First-principles data

According to r2SCAN+rVV10, CeYGeCl2 [P3m1, trigonal] (remark: One compound that might be among its lowest competing phases, CeY4Ge4 (structure by analogy, space group P2_12_12_1, with 36 atoms in its primitive cell), went uncalculated, so the energy above the hull may be too low) has an E_hull of 18 meV atom⁻¹.
At the r2SCAN+U level, Ba3Fe2NpO9 [P-3m1, trigonal] shows an E_hull of 0.0 meV atom⁻¹ and a crystal density of 7.19 g/cm³.